InTeBr in C2/m, lattice fixed to that of RhTeBr / r2SCAN+D3(BJ) / mean nearest-neighbor separation 2.733 Å / average nearest-neighbor distance at the 6-coordinate In site 2.784 Å
hexagonal BaF2, external pressure of 12 GPa / HSE06+BSE / optical reflectivity at a wavelength of 589 nm 7.559 % / index of refraction at 589 nm 1.758 / index of refraction at 193 nm 2.030 / imaginary part of the refractive index at 193 nm 0.000 [expt.: BaF2 (CaF2 structure, Fm-3m) at ambient pressure: refractive index 1.474 (at 589 nm)]